* amorphous ternary In-Zn-O oxide, In:Zn = 1:2 by atom count: DFT-r2SCAN (remark: a learned potential made the glass) electronic dielectric constant 4.55, density 6.17 g/cm³
* hydrogen-terminated germanium (111) with one hydrogen atom on each outermost germanium atom: r2SCAN on r2SCAN+rVV10 geometries electronic dielectric constant (in the middle of a thin slab, along its normal) 12.7
* GaAs(100)-(2×2), ending in As-S pairs: r2SCAN on r2SCAN+rVV10 geometries electronic dielectric constant (in the middle of a thin slab, along its normal) 11.8
* amorphous In_2Ga_1Zn_1O_x: DD-PBE0 (remark: a learned potential made the glass) electronic dielectric constant 3.75
* amorphous In_2Ga_2Zn_1O_x: DD-PBE0 (remark: a learned potential made the glass) electronic dielectric constant 3.60
* Si(111), with one Cl on each top Si atom: r2SCAN on r2SCAN+rVV10 geometries electronic dielectric constant (in the middle of a thin slab, along its normal) 10.8
* amorphous In_2Ga_3Zn_1O_x: DD-PBE0 (remark: a learned potential made the glass) electronic dielectric constant 3.55
* amorphous ternary In-Ga-O oxide, In:Ga = 1:1 by atom count: DD-PBE0 (remark: a learned potential made the glass) electronic dielectric constant 3.63